Simulation summary

HSE06 run on diamond cubic Si (space group Fd-3m), Ni on Si's site, charge -2, spin 1, about C3v symmetry, nucleus: Si with 4 Si at 2.36 Å, 5.9 Å from the atom with the most spin, mean of 6 alike (remark: the isotropic part lacks core polarization) finished: A_iso(²⁹Si) = -12.1 MHz, ²⁹Si anisotropic hyperfine parameter b (with A∥ = a + 2b) = -1.35 MHz